Task: estimate the DFT (PBEsol) result for polar orthorhombic (Pca21) ZrO2 with Sc on 12.5% of the cation sites and compensating vacancies on 3.12% of the O sites ((001) film at +2% biaxial strain, one quasi-random Zr28Sc4O62 cell, single domain, axis 1 the long one and 3 along the polarization as counted from fluorite) (remark: not checked against measurements).
Answer: d33,f along the film normal -4.65 pm/V

Q: What does r2SCAN+rVV10 give for polar orthorhombic (Pca21) HfO2 with Ag on 6.25% of the cation sites and compensating vacancies on 4.69% of the O sites (stress-free, one quasi-random Hf30Ag2O61 cell, single domain, axis 1 the long one and 3 along the polarization as counted from fluorite) (remark: not checked against measurements)?
A: The clamped-film piezoelectric coefficient d33,f along c is -1.94 pm/V.

Task: estimate the DFT-LDA result for wurtzite GaN with Zn on 8.33% of the cation sites and Zr on 8.33% of the cation sites ((0001) film at +2% biaxial strain, one quasi-random Ga40Zn4Zr4N48 cell, single domain) (remark: the same calculation in r2SCAN+rVV10 missed its lab check).
Answer: d33,f along the film normal 5.20 pm/V